{"formula": "stannite-type Cu2HgGeTe4", "xc": "HSE06 with spin-orbit coupling", "band gap with spin-orbit coupling in HSE06 [eV]": 0.18, "split-off energy of the valence edge in HSE06 [eV]": 0.741, "spin splitting at the valence edge in HSE06 [meV]": 8, "spin splitting at the conduction edge in HSE06 [meV]": 8, "linear coefficient of the conduction edge's spin splitting in HSE06 [eV Å]": 1.04, "share of Rashba's pattern in the conduction edge's spins in HSE06 [%]": 0.00}